Simulation summary

formula	symmetry	case	method	result
NaLiO	P4/nmm, no. 129	under biaxial strain of -2.4% in the (001) plane	GGA-PBEsol	relative change in the (001) interplanar spacing 1.840 %
VSnS4	P-3m1	-	r²SCAN+rVV10	maximum spin magnetic moment on a single atom 1.288 μ_B
Ti<sub>2</sub>MoSe<sub>6</sub>	C2/m, no. 12	-	DFT-LDA	computed VBM–CBM gap 0.00 eV
Zr<sub>2</sub>Sr<sub>2</sub>Sb<sub>3</sub>Cl<sub>3</sub>	Amm2, no. 38	-	GGA-PBE	density of states N(E) averaged over approximately E<sub>F</sub> ± 0.2 eV 0.230 states/eV per atom